DFT results

We ran PBEsol+D3(BJ) on Ba2Sr3Au2O8 (Fmm2) (remark: doubtful: it includes the strain energy of another functional's geometry) and found that its energy of mixing from Ba5Au2O8 and Sr5Au2O8 in the I4/mmm structure is -0.240 meV/atom.